First-principles data

Compound, Space group, Theory, Remark, Electron effective mass [m₀]
magnesium mercury selenide Mg₄HgSe₅, No. 166, vdW-DF3-opt1, doubtful: the gap is so narrow that the bands may be inverted, 0.28